According to r2SCAN meta-GGA, Rh6In2C (space group Fm-3m) has a B_0 of 224 GPa.
At the r2SCAN+U level, Li₂UPuF₈ (space group I-4) shows an enthalpy of formation of -3.77 eV atom⁻¹.
At the r2SCAN meta-GGA level, Mg₂ZnGa (space group Amm2) shows an elastic shear modulus of 32.1 GPa, a Young modulus of 80.7 GPa, a Poisson ratio of 0.26, a density ρ of 4.14 g/cm³, a K of 52.0 GPa and a universal anisotropic index of 1.4.
At the r2SCAN meta-GGA level, Ba₂Zn₃Si₄ (space group C2/m) shows a V/N of 21.5 A^3/atom.
According to r2SCAN meta-GGA, CaIrCu (space group Imma) has an iridium site moment of 0.31 μ_B.
According to r2SCAN meta-GGA, ZnGa₂Sn (space group Cmcm) has a hyperbolic bandwidth of 0.00 eV and a mean ε2 over 800–2500 nm (interband only, no Drude term) of 113.
According to r2SCAN+rVV10, C14H11N3O5 (space group P-1) has an average QTAIM atomic volume of C of 10.0 Å3, an average QTAIM atomic volume of H of 5.9 Å3, an average QTAIM atomic volume of O of 16.4 Å3 and an average QTAIM atomic volume of N of 8.4 Å3.
According to r2SCAN meta-GGA, In2Ga3Bi (space group C2/m) has an average QTAIM atomic volume of In of 27.6 Å3, an average QTAIM atomic volume of Ga of 21.2 Å3 and an average QTAIM atomic volume of Bi of 34.9 Å3.